formula, symmetry, case, functional, remark, frequency of the lowest Γ-point optical mode (negative values denote imaginary frequencies) [cm^-1]
ScGaWO6, P-31c, -, PET-OMat-S+D3(BJ) (machine-learned potential), -, 90.16
trigonal ZnCd2S2Se, "P3m1, #156", -, DFT-LDA, -, 35.37
C4H8N2OS, P21/c, at 4 GPa, HSE06+D3(BJ), -, 67.57
trigonal Mn2ScBa3O9, "P-3m1, #164", -, CHGNet 0.3.0 (machine-learned potential), not the ground state, 59.08
TiNiCu2, P21/m, -, DFT (PBEsol), -, 108.0
monoclinic WZn2O4, "C2/c, #15", -, MACE-MPA-0 (machine-learned potential), -, 69.08
hexagonal PbAu, "P6_3/mmc, #194", -, HSE06 hybrid DFT, -, 57.05
tetragonal CuRh, "I4_1/amd, #141", -, MACE-MPA-0 (machine-learned potential), -, 132.7
NaLi2IrH6, P-3m1, -, DFT-LDA, -, -304.7
orthorhombic Cd3BeSeTe3, "Amm2, #38", -, PET-MAD-S 1.6 (machine-learned potential), -, 33.78
orthorhombic PdFe3, "Immm, #71", -, EAM (force field), -, 108.3
rhombohedral Sn2Pd3Ag3, "R3m, #160", -, PET-MAD-S 1.6 (machine-learned potential), -, 45.37